Computed values

* Ti5Si3 in P63/mcm, hexagonal, germanium substituting for silicon (Ge_Si), doped with 8.33% germanium: rSCAN density of states N(E) averaged over approximately EF ± 0.4 eV 0.629 states/eV per atom
* SnGe2N4 in P21/m, monoclinic: PET-OMat-S+D3(BJ) (machine-learned potential) K0 154 GPa
* MnFe2Co in P2/m: revPBE density of states N(E) averaged over approximately EF ± 0.4 eV 1.154 states/eV per atom, spin polarisation in the vicinity of the Fermi level 23.91 %, largest on-site spin moment 2.324 μ_B
* SrAlSi in P-6m2, hexagonal, (11-20) facet, 4.2 Å thick: WC (remark: doubtful) density of states N(E) averaged over approximately EF ± 0.2 eV 1.137 states/eV per atom